Computed values

r²SCAN+rVV10 gives Cs$_2$AgI$_3$ (space group Pnma, no. 62) an electron density-of-states effective mass of 0.37 m0, a m*$_{DOS}$,h of 2.37 m0, a smallest splitting between the lowest and next conduction bands near the conduction band minimum of 0.36 eV, an effective electron mass m$_n$* in the direction of lowest mass of 0.27 m0, a maximum directional electron effective mass of 0.46 m0 and a magnitude of the exchange splitting of the conduction band edge of 0.00 eV.

r²SCAN+rVV10 gives NaCaAsO4 (space group Cmcm) an electron density-of-states effective mass of 0.46 m0, a m*$_{DOS}$,h of 6.06 m0, a smallest splitting between the lowest and next conduction bands near the conduction band minimum of 2.20 eV, an effective electron mass m$_n$* in the direction of lowest mass of 0.45 m0, a maximum directional electron effective mass of 0.48 m0 and a magnitude of the exchange splitting of the conduction band edge of 0.00 eV.

DFT-r2SCAN gives CaBi2O6 (space group P-31m) an electron density-of-states effective mass of 0.38 m0, a m*$_{DOS}$,h of 9.26 m0, a smallest splitting between the lowest and next conduction bands near the conduction band minimum of 2.21 eV, an effective electron mass m$_n$* in the direction of lowest mass of 0.37 m0, a maximum directional electron effective mass of 0.47 m0 and a magnitude of the exchange splitting of the conduction band edge of 0.00 eV.

r²SCAN+rVV10 predicts that CsPrBr$_4$ (space group P4/nbm, no. 125) has an electron density-of-states effective mass of 1.27 m0, a m*$_{DOS}$,h of 6.86 m0, a smallest splitting between the lowest and next conduction bands near the conduction band minimum of 0.37 eV, an effective electron mass m$_n$* in the direction of lowest mass of 0.59 m0, a maximum directional electron effective mass of 2.07 m0 and a magnitude of the exchange splitting of the conduction band edge of 0.00 eV.

a calculation of effective masses (r²SCAN on HSE06's structure, without spin-orbit coupling) gives SiC (space group Cmc2$_1$, no. 36) an electron density-of-states effective mass of 0.73 m0, a m*$_{DOS}$,h of 2.22 m0, a ⟨m$_h$*⟩ of 1.23 m0, a smallest splitting between the lowest and next conduction bands near the conduction band minimum of 0.00 eV, an effective electron mass m$_n$* in the direction of lowest mass of 0.41 m0 and a maximum directional electron effective mass of 1.55 m0. Measurements on SiC (alpha, wurtzite, P63mc) find a hole mass of 1 m_e (300 K) and an electron mass of 0.6 m_e (300 K).

a calculation of effective masses (r²SCAN on HSE06's structure, without spin-orbit coupling) predicts that ZnCN$_2$ (space group I-42d, no. 122) has an electron density-of-states effective mass of 0.79 m0, a m*$_{DOS}$,h of 8.79 m0, a ⟨m$_h$*⟩ of 2.31 m0, a smallest splitting between the lowest and next conduction bands near the conduction band minimum of 0.95 eV, an effective electron mass m$_n$* in the direction of lowest mass of 0.77 m0 and a maximum directional electron effective mass of 0.84 m0.

DFT-r2SCAN predicts that ilmenite-type MgGeO3 (space group R-3) has an electron density-of-states effective mass of 0.36 m0, a m*$_{DOS}$,h of 10.88 m0, a smallest splitting between the lowest and next conduction bands near the conduction band minimum of 2.90 eV, an effective electron mass m$_n$* in the direction of lowest mass of 0.35 m0, a maximum directional electron effective mass of 0.40 m0 and a magnitude of the exchange splitting of the conduction band edge of 0.00 eV.

a calculation of effective masses (r²SCAN on HSE06's structure, without spin-orbit coupling) gives Ca4Bi6O13 (space group Amm2) an electron density-of-states effective mass of 1.42 m0, a m*$_{DOS}$,h of 1.56 m0, a ⟨m$_h$*⟩ of 1.50 m0, a smallest splitting between the lowest and next conduction bands near the conduction band minimum of 0.46 eV, an effective electron mass m$_n$* in the direction of lowest mass of 0.14 m0 and a magnitude of the exchange splitting of the conduction band edge of 0.00 eV.

DFT-r2SCAN predicts that ordered Mg$_{0.9375}$Zn$_{0.0625}$S (space group Cmm2, no. 35) has an electron density-of-states effective mass of 0.28 m0, a m*$_{DOS}$,h of 5.66 m0, a smallest splitting between the lowest and next conduction bands near the conduction band minimum of 0.21 eV, an effective electron mass m$_n$* in the direction of lowest mass of 0.28 m0, a maximum directional electron effective mass of 0.29 m0 and a magnitude of the exchange splitting of the conduction band edge of 0.00 eV.

r²SCAN+rVV10, without spin-orbit coupling, at 300 K gives As$_2$S$_3$ (space group Pmn2$_1$, no. 31) an electron density-of-states effective mass of 1.44 m0 and a m*$_{DOS}$,h of 2.51 m0.

r²SCAN+rVV10 gives ordered Ga$_{0.25}$Al$_{0.75}$GeAsO$_6$ (space group Cmm2, no. 35) an electron density-of-states effective mass of 0.34 m0, a m*$_{DOS}$,h of 1.43 m0, a smallest splitting between the lowest and next conduction bands near the conduction band minimum of 0.73 eV, an effective electron mass m$_n$* in the direction of lowest mass of 0.33 m0, a maximum directional electron effective mass of 0.36 m0 and a magnitude of the exchange splitting of the conduction band edge of 0.00 eV.

r²SCAN+rVV10, without spin-orbit coupling, at 300 K gives CsGeSe$_2$ (space group C2/m, no. 12) an electron density-of-states effective mass of 1.20 m0 and a m*$_{DOS}$,h of 5.91 m0.

r²SCAN+rVV10 gives Pb$_3$Zr$_2$TiO$_9$ (space group P3m1, no. 156) an electron density-of-states effective mass of 4.15 m0, a m*$_{DOS}$,h of 2.00 m0, a smallest splitting between the lowest and next conduction bands near the conduction band minimum of 0.00 eV, an effective electron mass m$_n$* in the direction of lowest mass of 1.78 m0, a maximum directional electron effective mass of 2.04 m0 and a magnitude of the exchange splitting of the conduction band edge of 0.00 eV.

r²SCAN+rVV10 predicts that Mg7O6(OH)F (space group P-3m1) has an electron density-of-states effective mass of 0.64 m0, a m*$_{DOS}$,h of 4.38 m0, a smallest splitting between the lowest and next conduction bands near the conduction band minimum of 0.41 eV, an effective electron mass m$_n$* in the direction of lowest mass of 0.48 m0, a magnitude of the exchange splitting of the conduction band edge of 0.00 eV and an energy separation to the next conduction band at the CBM of 0.47 eV.

r²SCAN+rVV10 gives monoclinic perovskite BiScO$_3$ an electron density-of-states effective mass of 0.55 m0, a m*$_{DOS}$,h of 5.62 m0, a smallest splitting between the lowest and next conduction bands near the conduction band minimum of 0.68 eV, an effective electron mass m$_n$* in the direction of lowest mass of 0.37 m0, a maximum directional electron effective mass of 0.76 m0 and a magnitude of the exchange splitting of the conduction band edge of 0.00 eV.

r²SCAN+rVV10, without spin-orbit coupling, at 300 K predicts that SrMgS$_2$ (space group R-3m, no. 166) has an electron density-of-states effective mass of 1.08 m0 and a m*$_{DOS}$,h of 0.72 m0.

r²SCAN+rVV10, without spin-orbit coupling, at 300 K predicts that Cs2Ge2Se5 (space group P-43m) has an electron density-of-states effective mass of 0.62 m0 and a m*$_{DOS}$,h of 16.28 m0.

r²SCAN, without spin-orbit coupling, at 300 K predicts that LiZnGa$_3$As$_4$ (space group P-42m, no. 111) has an electron density-of-states effective mass of 0.06 m0 and a m*$_{DOS}$,h of 0.54 m0.

r²SCAN+rVV10 predicts that Sn3(SO4)2(SeO4)4 (space group P-1) has an electron density-of-states effective mass of 0.68 m0, a m*$_{DOS}$,h of 10.59 m0, a smallest splitting between the lowest and next conduction bands near the conduction band minimum of 1.35 eV, an effective electron mass m$_n$* in the direction of lowest mass of 0.61 m0, a maximum directional electron effective mass of 0.91 m0 and a magnitude of the exchange splitting of the conduction band edge of 0.00 eV.

r²SCAN+rVV10, without spin-orbit coupling, at 300 K predicts that LuAcS$_3$ (space group Pnma, no. 62) has an electron density-of-states effective mass of 1.12 m0 and a m*$_{DOS}$,h of 0.74 m0.

DFT-r2SCAN gives double perovskite Sr$_2$AlTaO$_6$ (space group Fm-3m, no. 225) an electron density-of-states effective mass of 2.59 m0, a m*$_{DOS}$,h of 5.12 m0, a smallest splitting between the lowest and next conduction bands near the conduction band minimum of 0.00 eV, an effective electron mass m$_n$* in the direction of lowest mass of 1.01 m0, a maximum directional electron effective mass of 1.01 m0 and a magnitude of the exchange splitting of the conduction band edge of 0.00 eV.

DFT-r2SCAN gives LiZnBeAlS4 (space group Pc) an electron density-of-states effective mass of 0.41 m0, a m*$_{DOS}$,h of 1.89 m0, a smallest splitting between the lowest and next conduction bands near the conduction band minimum of 0.37 eV, an effective electron mass m$_n$* in the direction of lowest mass of 0.25 m0, a maximum directional electron effective mass of 0.59 m0 and a minimum eigenvalue of the hole effective-mass tensor of 1.18 m0.

r²SCAN, without spin-orbit coupling, at 300 K predicts that SrMg$_2$As$_2$ (space group P-3m1, no. 164) has an electron density-of-states effective mass of 1.41 m0 and a m*$_{DOS}$,h of 1.55 m0.

r²SCAN+rVV10 predicts that Zn$_2$Sb(BO$_3$)$_3$ (space group P-3c1, no. 165) has an electron density-of-states effective mass of 0.93 m0, a m*$_{DOS}$,h of 4.83 m0, a smallest splitting between the lowest and next conduction bands near the conduction band minimum of 0.00 eV, an effective electron mass m$_n$* in the direction of lowest mass of 0.56 m0, a maximum directional electron effective mass of 3.23 m0 and a magnitude of the exchange splitting of the conduction band edge of 0.00 eV.